K2SrCdSb2 (Pmc21) was studied in r2SCAN+rVV10, where its formation energy equals -0.78 eV per atom.